DFT results

According to r²SCAN, the (110) surface of La3CuO6 (space group P2/m) (9.5 Å film) has an EA of 4.28 eV.
Measurements on InP (F-43m) find an electron affinity of 4.3 eV ((100) face, cleaned and annealed surface, UV photoemission). According to r²SCAN, the (100) facet of InP (space group P42/mnm, No. 136) (film 14.3 angstroms in thickness) has an EA of 4.07 eV.
According to LDA, the (100) facet of PbClI (space group P4/nmm, No. 129) (film 14.2 angstroms in thickness) has an EA of 3.99 eV.
At the r2SCAN+D3(BJ) level, an ultrathin sheet of HfZr2S3Se3 (space group R3, No. 146) (1 monolayer) (remark: doubtful) shows an EA of 5.12 eV.
At the r2SCAN+D3(BJ)-ATM level, the (100) facet of ZnAs2 (space group P43212, No. 96) (film 8.0 angstroms in thickness) shows an EA of 4.38 eV.
At the r²SCAN level, the (100) facet of ordered Mg0.2Cd0.8Se (space group I-4, No. 82) (film 4.8 angstroms in thickness) shows an EA of 4.29 eV.
At the HSE06 level, the (0001) facet of Ba3CrN3 (space group P63/m, No. 176) (film 5.4 angstroms in thickness) (remark: doubtful: this k-mesh is coarse for a metal) shows an EA of 1.55 eV.
At the HSE06 level, the (10-10) facet of Rb2NaIrBr6 (space group P-3m1, No. 164) (film 12.7 angstroms in thickness) shows an EA of 2.52 eV.
According to TASK, the (100) facet of GaAl4PSb4 (space group Imm2, No. 44) (film 4.3 angstroms in thickness) has an EA of 3.18 eV.
At the LDA level, the (010) facet of Zr2NiS4 (space group Cm, No. 8) (film 5.5 angstroms in thickness) shows an EA of 4.52 eV.
At the HSEsol level, a sheet of MgPSe3 (space group R-3) (2 layers) shows an EA of 3.61 eV.
According to r²SCAN, the (010) facet of Li2PbGeS3Se (space group Cm, No. 8) (film 18.4 angstroms in thickness) has an EA of 2.96 eV.
According to r²SCAN, the (11-20) facet of SrHSBr (space group P63mc, No. 186) (film 11.7 angstroms in thickness) has an EA of 1.70 eV.
According to LDA, a film, in (11-20) orientation, of KNaGe2As2 (approximately 8 Å thick) has an EA of 2.69 eV.
According to r²SCAN, the (001) facet of In2SnO5 (space group Cmcm, No. 63) (film 15.7 angstroms in thickness) has an EA of 5.04 eV.
According to LDA, a film, in (100) orientation, of ordered Hg0.5Zn0.5S (thickness t ≈ 10 Å (ordered-cell indices)) has an EA of 4.79 eV.
At the HSE06 level, the (110) facet of chalcopyrite CuBSe2 (film 9.3 angstroms in thickness) shows an EA of 3.62 eV.
At the r2SCAN+rVV10 level, the (11-20) facet of SrCaAg2As2 (space group P-3m1, No. 164) (film 8.9 angstroms in thickness) shows an EA of 3.35 eV.
According to r²SCAN, the (010) facet of Ga2Al2NP3 (space group Cm, No. 8) (film 3.7 angstroms in thickness) has an EA of 3.35 eV.
According to HSE06, the (010) facet of SrSbO2Cl (space group P21/m, No. 11) (film 12.5 angstroms in thickness) has an EA of 1.64 eV.
At the WC level, a sheet of In2Sb4Se4Te5 (remark: doubtful) shows an EA of 4.77 eV.
According to PBEsol+D3, the (100) surface of BaMgO2 (space group P4/nmm) (11.8 Å film) has an EA of 1.33 eV.
According to r²SCAN, the (100) facet of WTiO4 (space group P21212, No. 18) (film 9.3 angstroms in thickness) has an EA of 5.15 eV.
At the HSE06 level, the (100) facet of ScAsS (space group P4/nmm, No. 129) (film 7.3 angstroms in thickness) shows an EA of 4.15 eV.